hydrogen-terminated silicon (110) surface (one H per topmost atom) after uptake of 3.2 HCl per square nanometer, recoil ejection of H from the surface, kick along the outward normal to the H atom, which has 1 H-Si bond to the surface and lies 0.97 Å below the highest atom, 1.25 nm² cell at 0 K, one trajectory after a recoil of 4.168 eV by r2SCAN molecular dynamics -> kinetic energy of the H along the normal (at 1.95 fs) 3.59 eV, kinetic energy of the H along the normal (at 4.18 fs) 2.18 eV, kinetic energy of the H along the normal (at 7.2 fs) 0.85 eV, kinetic energy of the H along the normal (at 11.71 fs) 0.35 eV, kinetic energy of the H along the normal (at 19.15 fs) 0.19 eV, kinetic energy of the H along the normal (at 29.19 fs) 0.15 eV